Within LAK on r2SCAN geometries, an O atom (bonded to 3 In and 1 Zn at 2.02 to 2.30 Å) in amorphous InGaZnO4 of low density (5.53 g/cm³) (defect-free, quenched sample 7) (remark: such values missed their lab check; a learned potential made the glass) is found to have a C_Q(¹⁷O) of 1.78 MHz.